DFT results

formula, symmetry, functional, result
parascandolaite (MgKF3), -, an optimally tuned hybrid (PBE-based), "calculated excess of the least direct gap over the band gap, by the optimally tuned hybrid 0.29 eV; tuned share of exact exchange at short range 46.5 %; spread of the Wannier function that it's tuned on 0.66 Å²"
SnGaY2, P2_1/m, r²SCAN, density 5.92 g/cm³; energy above competing phases 8 meV/atom; cohesive energy 4.41 eV/atom; states at Fermi level 0.65 per eV per atom